Simulation summary

formula & symmetry & theory & result \\
\hline
CdBrF & Pnma, no. 62 & the Bethe-Salpeter equation (on r2SCAN's bands) & E$_{b}$^BSE (lowest singlet exciton) 0.384 eV; splitting between the lowest singlet and the lowest bright exciton 0.000 meV \\
Zr$_{3}$ZnC & Pm-3m, no. 221 & DFT (PBEsol) & theoretical band gap E$_{g}$ 0.00 eV \\